Computed values

According to TPSS, trigonal W2C (ditungsten carbide) in P-31m has an average DOS within approximately ±0.2 eV of the Fermi level of 0.578 states/eV per atom.

According to revTPSS, tetragonal C4Nb4Ta in I4/m has an average DOS within approximately ±0.2 eV of the Fermi level of 0.353 states/eV per atom.

At the DFT-r2SCAN level, hexagonal BaSiZn2 in P63/mmc (in the unit cell of BaLi2Si) shows an average DOS within approximately ±0.2 eV of the Fermi level of 0.341 states/eV per atom.

According to DFT-PBEsol, tetragonal CoInPd2 in P4/mmm has an average DOS within approximately ±0.2 eV of the Fermi level of 1.188 states/eV per atom, a mean carrier speed at the Fermi energy of 2.075 10⁵ m/s, an electron spin polarization in an energy window around EF of -82.50 %, a Hill-averaged shear modulus GH of 57.60 GPa, a VRH-averaged elastic modulus E of 154.9 GPa and a c11 of 198.8 GPa.

According to OFR2, Rh3Pt2Ni in P3m1 (remark: not the ground state) has an average DOS within approximately ±0.2 eV of the Fermi level of 1.776 states/eV per atom, an electron spin polarization in an energy window around EF of -4.09 % and a max. atomic spin moment ms of 0.846 μB.

At the DFT-r2SCAN level, TaFeNi2 in P4/mmm shows an average DOS within approximately ±0.2 eV of the Fermi level of 0.465 states/eV per atom, a mean carrier speed at the Fermi energy of 2.513 10⁵ m/s, an electron spin polarization in an energy window around EF of -89.92 %, a c44 of 143.7 GPa and a max. atomic spin moment ms of 1.513 μB.

At the GAM level, trigonal CrMo2N5W2 in P3m1 shows an average DOS within approximately ±0.2 eV of the Fermi level of 0.712 states/eV per atom.

According to DFT-HSE06, trigonal Au2BiInSn in P3m1 has an average DOS within approximately ±0.2 eV of the Fermi level of 0.314 states/eV per atom.

At the mBEEF level, monoclinic Ge2PbSe2Te2 in C2/m shows an average DOS within approximately ±0.2 eV of the Fermi level of 0.407 states/eV per atom.

At the MS0 level, monoclinic Hf2Se4TaTe2 in C2/m shows an average DOS within approximately ±0.2 eV of the Fermi level of 0.364 states/eV per atom.

At the DFT-PBEsol level, tetragonal CdPt6Sc in P4/mmm shows an average DOS within approximately ±0.2 eV of the Fermi level of 0.822 states/eV per atom, a Hill-averaged shear modulus GH of 88.18 GPa, a VRH-averaged elastic modulus E of 234.0 GPa, a c11 of 312.0 GPa, a c12 of 182.9 GPa and a c13 of 182.2 GPa.

At the mBEEF level, hexagonal CoGeZr in P63/mmc shows an average DOS within approximately ±0.2 eV of the Fermi level of 0.800 states/eV per atom.

According to SCAN, WC-type molybdenum monocarbide has an average DOS within approximately ±0.2 eV of the Fermi level of 0.196 states/eV per atom and a mean carrier speed at the Fermi energy of 5.829 10⁵ m/s.

At the DFT (LDA) level, Ta6C in P-31m shows an average DOS within approximately ±0.2 eV of the Fermi level of 0.810 states/eV per atom.

At the DFT-r2SCAN level, Sn2Ge2As3P in C2 shows an average DOS within approximately ±0.2 eV of the Fermi level of 0.251 states/eV per atom.

At the optB88-vdW level, hexagonal Co2In in P63/mmc shows an average DOS within approximately ±0.2 eV of the Fermi level of 2.039 states/eV per atom, an electron spin polarization in an energy window around EF of -71.42 % and a max. atomic spin moment ms of 1.516 μB.

At the DFT-PBEsol level, orthorhombic Ag4Au3Sr2 in Fmmm ([001] axis strained uniaxially by +1.5%) shows an average DOS within approximately ±0.2 eV of the Fermi level of 0.334 states/eV per atom, an E_strain of 1.562 meV per atom and a stress along the uniaxial loading direction (positive for tension) of 1.433 GPa.

At the DFT-PBEsol level, monoclinic Al2GaHf2W in C2/m (+2.25% [001]/[010] shear strain) shows an average DOS within approximately ±0.2 eV of the Fermi level of 0.623 states/eV per atom, an E_strain of 2.312 meV per atom and a stress in shear of 1.914 GPa.

According to SOGGA, tetragonal Nb3Ru5Ti2 in P4/mmm (P = 10 GPa) has an average DOS within approximately ±0.2 eV of the Fermi level of 0.859 states/eV per atom.

At the AM05 level, tetragonal CuTa2Ti in P4mm shows an average DOS within approximately ±0.2 eV of the Fermi level of 0.982 states/eV per atom and a mean carrier speed at the Fermi energy of 3.534 10⁵ m/s.

At the HISS level, tetragonal Ag4Cu4Rh in I4/mmm shows an average DOS within approximately ±0.2 eV of the Fermi level of 0.226 states/eV per atom.

According to DFT-PBEsol, cubic Al2In6O in Fm-3m (in the unit cell of Sc6Al2O) (remark: doubtful) has an average DOS within approximately ±0.2 eV of the Fermi level of 0.415 states/eV per atom.

According to DFT-r2SCAN, Ti4FeRh in P4/mmm (-1.5% uniaxial strain along [110]) has an average DOS within approximately ±0.2 eV of the Fermi level of 0.748 states/eV per atom, an E_strain of 2.165 meV per atom and a stress along the uniaxial loading direction (positive for tension) of -2.767 GPa.

At the SG4 level, tetragonal AuHf2Ni2 in P4/mbm (under biaxial strain of -1% in the (100) plane) shows an average DOS within approximately ±0.2 eV of the Fermi level of 0.516 states/eV per atom, an E_strain of 2.906 meV per atom and a half-trace of the in-plane stress tensor (compression negative) of -3.019 GPa.